Simulation summary

Q: What does r2SCAN+rVV10 give for an I atom (bonded to Hf, and to Ti of the surface; one of 3 alike) of intact adsorbed HfI4 on clean anatase-TiO2(101) slab (surface coverage 0.86 nm⁻²)?
A: The d_I-Hf is 2.94 Å, the d(I–Ti_surf) is 2.82 Å and the z coordinate relative to the highest non-hydrogen atom of the slab without adsorbate is 2.0 Å.